Calculated properties

Task: estimate the r2SCAN+U result for tetragonal VCsO₂ [I4̄2d, tetragonal].
Answer: volume 19 Å³ per atom

Q: What does r²SCAN give for Ca4Ta3NbN8 [R-3m]?
A: The volume is 12 Å³ per atom.